Calculated properties

Lu2S3 [R-3c] by DFT (r2SCAN) -> energy of formation -2.31 eV/atom
K4CaP14 [P1] by DFT (r2SCAN) -> energy of formation -0.47 eV/atom
HfVO4 [P2_1/c] by r2SCAN+U -> energy of formation -3.10 eV/atom
GaCl [Fm-3m] by r2SCAN+D4 -> energy of formation -0.71 eV/atom
Rb12BaSn5I12 [P3m1] by DFT (r2SCAN) -> energy of formation -1.42 eV/atom
Pb2SiAs [R-3m] by optB86b-vdW -> energy of formation 0.03 eV/atom
kesterite Ag2CdSnSe4 by DFT (r2SCAN) -> energy of formation -0.42 eV/atom; vs expt.: Ag2CdSnSe4 (orthorhombic, Cmc21): formation enthalpy = -300.8 kJ/mol (298 K, EMF)
BiSc3Se6 [C2/m] by hybrid DFT (HSE06) -> energy of formation -1.53 eV/atom
NaNbO2F2 [P2_1] by r2SCANh -> energy of formation -3.07 eV/atom
Co6Al5Ge [Cmmm] by DFT (r2SCAN) -> energy of formation -0.46 eV/atom
Bi4WO8Te [P-42m] by DFT (r2SCAN) -> energy of formation -1.42 eV/atom
TlMn2InTe4 [Ima2] by r2SCAN+rVV10 -> energy of formation -0.44 eV/atom
RhPO4 [Imma] by DFT (r2SCAN) -> energy of formation -1.72 eV/atom
BaYHfN3 [C2/c] by HSEsol -> energy of formation -1.62 eV/atom
CoFe3S4 [I-42m] by DFT (r2SCAN) -> energy of formation -0.50 eV/atom
K2V4O10(SeO3) [P1] by DFT (r2SCAN) -> energy of formation -2.24 eV/atom
AcSb2S [Cmcm] by r2SCAN+D4 -> energy of formation -1.22 eV/atom
Sc2S3 [P6_3/m] by DFT (r2SCAN) -> energy of formation -2.13 eV/atom; vs expt.: Sc2S3 (Fddd): formation enthalpy = -1171.5 kJ/mol (298 K)
Ba3ThTl2Sn6 [P-3m1] by vdW-DF-cx -> energy of formation -0.51 eV/atom
Ti3C2O2 [R-3m] by DFT (r2SCAN) -> energy of formation -1.88 eV/atom
Cu2Mg5Cd3I18 [P321] by r2SCAN+rVV10 -> energy of formation -0.86 eV/atom
Zn3CrN4 [Pmn2_1] by DFT (r2SCAN) -> energy of formation -0.27 eV/atom
Cs4ZnBeSn2Te8 [P42/nnm] by r2SCAN+rVV10 -> energy of formation -0.77 eV/atom
CsB2PO6 [C2/c] by DFT (r2SCAN) -> energy of formation -2.52 eV/atom
Ag3Sn [I4/mmm] by r2SCAN+rVV10 -> energy of formation 0.02 eV/atom; vs expt.: Ag3Sn (ε, Pmmn): formation enthalpy = -16.7 kJ/mol, or -0.0433 eV/atom (298 K, nominal composition Ag0.744Sn0.256, tin solution calorimetry)
Te4O9 [R-3] by HSE06+D3 -> energy of formation -0.97 eV/atom
TlGaO2 [I-42d] by DFT (r2SCAN) -> energy of formation -1.54 eV/atom
Fe6GeTe6S2 [C222] by DFT (r2SCAN) -> energy of formation -0.21 eV/atom
Na3MgHgSbO6 [C2] by DFT (r2SCAN) -> energy of formation -1.76 eV/atom
Li3Ag2Zn4 [P-3m1] by DFT (r2SCAN) -> energy of formation -0.18 eV/atom
CaZnSi7P2 [R3m] by hybrid DFT (HSE06) -> energy of formation -0.17 eV/atom
chalcopyrite CuGaS2 by r2SCAN+rVV10 -> energy of formation -0.71 eV/atom